DFT results

monoclinic hafnia, C on the O site, net defect charge +4, carbon displaced on relaxation to a quasi-interstitial position by the empty threefold oxygen site; GGA-PBEsol; carbon–oxygen separation for the 5th closest O in the combined coordination environment of C and its unrelaxed site: 2.82 Å; radial force constant for the 5th shortest C–O contact (counting O atoms neighbouring C or its unrelaxed site): 1.3 eV/Å²
initially bare Si(100), with buckled dimers (p(2×2)), then modified (added HCl: 5.1 per nm²), recoil ejection of Cl from the surface, kick along the outward normal to the Cl atom, which has 1 Cl-Si bond to the surface and is outermost, 1.18 nm² cell at 0 K; HSE06 on r2SCAN geometries (remark: the same calculation in r2SCAN missed its lab check on differences between elements' cohesive energies); frozen-geometry removal energy E_rem of neutral Cl: 4.20 eV
an isolated pair of neutral Na and Sc atoms, lowest electronic state found; scalar-relativistic r2SCAN; splitting between the two lowest-energy electron configurations found (R = 0.125 Å): 0.13 eV; splitting between the two lowest-energy electron configurations found (R = 0.15 Å): 0.22 eV; splitting between the two lowest-energy electron configurations found (R = 0.2 Å): 0.12 eV; splitting between the two lowest-energy electron configurations found (R = 0.6 Å): 0.18 eV; splitting between the two lowest-energy electron configurations found (R = 0.7 Å): 0.26 eV; splitting between the two lowest-energy electron configurations found (R = 0.8 Å): 0.43 eV
the reaction Mo(NH3)Cl4* → Mo(NH3)Cl3* + Cl* on Mo/N-terminated β-Mo2N(001); RPBE//rev-vdW-DF2; activation energy (E_a) relative to the adsorbed reactant state: 0.50 eV
polar o-phase (Pca21) HfO2 containing uncompensated O vacancies at a site concentration of 3.12%, single-domain (001)-oriented film, 0% biaxial strain, Hf32O62 supercell, axis 1 along the long axis, axis 3 along the polarization referenced to fluorite; DFT-LDA (remark: not checked against measurements); effective piezoelectric coefficient d33,f of a clamped film along the film normal: -4.83 pm/V
gaseous HCOOH; ωB97X-D3(BJ); dipole moment: 1.52 D
one Fe atom on free-standing pristine monolayer 1T-PtSe2; rev-vdW-DF2 on r2SCAN+rVV10 geometries (remark: not checked against measurements; may not be converged); out-of-plane migration barrier through the layer, starting at the deepest site: 0.88 eV
amorphous SiO2 surface with an OH density of 4.1 nm⁻², reaction [C2H3O2]* + Hf(NMe2)4 → NMe2* + [C2H3O2]Hf(NMe2)3 (Hf(NMe2)4 = tetrakis(dimethylamido)hafnium) at a full inhibitor layer of acetic acid (bound by AcOH + OH* → C2H3O2* + H2O; 3.4 per nm²), slab cell with a surface area of 1.45 nm²; rev-vdW-DF2//r2SCAN+rVV10 (remark: not checked against measurements; from a constrained structure, not a true saddle; one patch of a glass that a learned potential made; the slab has a lower form); TS energy relative to separated reactants: -0.64 eV; transition-state energy relative to the adsorbed state: 0.19 eV